Computed values

Crystal & System & Theory & Remark & Result \\
\hline
clean W(110) surface & reaction HfCl4 → HfCl3* + Cl* at a full inhibitor layer of methanethiol (bound by MeSH → CH3S* + ½ H2; 8.1 per nm²), lateral cell area: 1.48 nm² & r²SCAN+rVV10 & other bonds change too; the inhibitors move aside, over an unknown barrier & Hf–Cl distance of the forming or breaking bond in the activated complex 3.91 angstrom; Cl–W distance of the forming or breaking bond in the activated complex 3.08 angstrom \\
clean Ru(0001) surface & reaction HfCl4 → HfCl3* + Cl* at a full inhibitor layer of CF3COOH (bound by CF3COOH → C2O2F3* + ½ H2; 6.3 per nm²), lateral cell area: 1.57 nm² & r²SCAN+rVV10 & the inhibitors move aside, over an unknown barrier & Hf–Cl distance of the forming or breaking bond in the activated complex 2.79 angstrom; Cl–Ru distance of the forming or breaking bond in the activated complex 3.92 angstrom \\